Q: What does r²SCAN+rVV10 give for the etch step (*Si)2(*SiCl)Si• + CH3Cl(g) → (*Si)2(*SiCl)SiCl + CH3(g) (the dangling bond taking Cl from CH3Cl) on Si(100)-(2×1) passivated with one Cl per dimer atom (two per dimer) (periodic surface cell, 1.18 nm² in area)?
A: The ZPE correction to the activation energy from the adsorbed state is -0.06 eV, the ZPE(TS) − ZPE(separated reactants) is -0.03 eV, the ZPVE correction to the adsorption energy before reaction is 0.03 eV and the zero-point correction to ΔEr, non-interacting reactants to non-interacting products is -0.17 eV.

Task: estimate the r²SCAN+rVV10 result for the reaction O-H* + O-MoCl4* → (O)2MoCl3* + HCl (later ligand exchange; following O-H* + MoCl5 → O-MoCl4* + HCl; the grafted Mo is bonded to one O and one OH of the surface) on amorphous SiO2 with 4.1 OH per nm² (1.45 nm² cell) (remark: one patch of a glass that a learned potential made).
Answer: zero-point correction to the activation barrier -0.12 eV and zero-point energy correction to the reaction energy to the separated products -0.16 eV